[HSE06] ZrCo2P2 (space group P-3m1) (remark: without LO-TO splitting): highest phonon wavenumber at q = 0 (without LO–TO splitting) = 421 cm-1
[PBEsol] KRb3Sr4Bi3As (space group I4mm): maximum phonon frequency at Γ (simulation cell) = 150.5 cm-1, mixing enthalpy with respect to I4mm KRb₃Sr₄Bi₄ and I4mm KRb₃Sr₄As₄ = 7.755 meV/atom
[HSE06] monoclinic tungsten(VI) oxide (space group P2₁/c), under an applied pressure of 5 GPa: lowest optical-branch frequency at the BZ center (negative for an imaginary mode) = 49.62 cm-1
[HSE06] In₃Al₂P₂As₃ (space group Imm2), sheared by +3% between the [100] and [001] axes: computed smallest direct gap = 1.427 eV, E_strained − E_unstrained = 3.364 meV/atom, shearing stress = 1.435 GPa